{"compound": "Se1 Sn1 Te1 Zn1", "space_group": "R3m", "method": "GGA-PBE", "remark": "doubtful: the gap is so narrow that the bands may be inverted", "effective mass of electrons [m0]": 0.11}